Calculated properties

DD-PBE0 on HSE06 geometries run on monoclinic Ga2O3, F–Li defect pair (FO–LiGa), charge +2, spin 3/2, on the Ga site with 4 O at a mean 1.84 Å and the O site with 4 Ga at a mean 2.01 Å, about Cs symmetry, nucleus: Ga with 6 O at 1.93 to 2.06 Å, 2.02 Å from the atom with the most spin, mean of 2 alike (remark: the ground state is unsure) finished: ⁶⁹Ga quadrupolar coupling constant CQ = 13.1 MHz, Voronoi spin population of the atom = -0.007 electrons